## orthorhombic Ra2TiPoO6 [#44]
DD-r²SCANH with spin-orbit coupling results
calculated bandgap: 3.73 eV

## rhombohedral VMoF6 [#148]
r²SCAN+U results
ρ_calc: 4.11 g/cm³

## tetragonal Ti2VMoC4 [#139]
r2SCAN results
ΔHf: -0.62 eV per atom

## orthorhombic ThNiBe [#62]
r2SCAN results
ρ_calc: 9.94 g/cm³
cohesive energy (E_coh): 5.03 eV per atom
DOS at the Fermi level: 0.542 per eV per atom

## rhombohedral LiSrCa3C6N3 [#160]
r2SCAN results
ΔHf: -0.59 eV per atom

## Cr2NiAs3 [R-3c]
r2SCAN results
net spin moment: 0.00 μ_B/atom

## elpasolite-type Cs2KAgF6
r2SCAN results
ΔHf: -2.37 eV per atom

## triclinic LiH2PO4·H2O [#1]
r²SCAN+rVV10 results
ΔHf: -1.70 eV per atom

## orthorhombic Ba3Au2As2 [#71]
PBE results
calculated bandgap: 0.00 eV

## PbBiFeS4 [Imm2]
r²SCAN linear response, mean field results
mean-field Néel temperature T_N from linear-response theory: 1202 K

## trigonal Cs2NaTlW2O8 [#156]
HSE06 results
calculated bandgap: 5.51 eV

## rhombohedral NiRh3AlSi3 [#146]
r2SCAN results
volume per atom: 12.7 Å³/atom

## orthorhombic TiRhGe [#62]
r2SCAN results
ρ_calc: 8.20 g/cm³
E_hull (compound itself excluded from the hull): 13 meV/atom
cohesive energy (E_coh): 5.49 eV per atom
DOS at the Fermi level: 0.79 per eV per atom

## rhombohedral AuOCl (gold oxychloride) [#148]
r²SCAN+rVV10 results
shear modulus of elasticity: 20 GPa
elastic modulus: 53 GPa

## tetragonal HfSiS [#129]
PBE results
ΔHf: -1.14 eV per atom

## Cs2NiPdF6 [P4/mmm]
r²SCAN+U results
calculated bandgap: 1.84 eV

## O3-NaCoO2 [R-3m]
r²SCAN+rVV10 results
net spin moment: 0.00 μ_B/atom

## tetragonal Mn2Ni4InSn [#123]
r2SCAN results
net spin moment: 1.15 μ_B/atom

## tetragonal Rb2FeF6 [#139]
r2SCAN results
ρ_calc: 3.70 g/cm³
cohesive energy (E_coh): 3.99 eV per atom

## Li2Nb3B4O3 [P-3m1]
PBE results
volume per atom: 10.2 Å³/atom

## tetragonal NiCoF4 [#109]
r²SCAN+U results
ρ_calc: 4.69 g/cm³
E_hull (compound itself excluded from the hull): 0 meV/atom

## tetragonal NaLi2VO4 [#121]
r²SCAN+D3 results
volume per atom: 10.9 Å³/atom

## hexagonal Cs2KAs [#194]
r²SCAN+rVV10 results
ρ_calc: 3.68 g/cm³
cohesive energy (E_coh): 1.86 eV per atom

## tetragonal RbClF2 [#123]
diffusion Monte Carlo on cohesion (with LDA's fixed nodes) results
atomisation energy per atom calculated with diffusion QMC: 2.65 eV per atom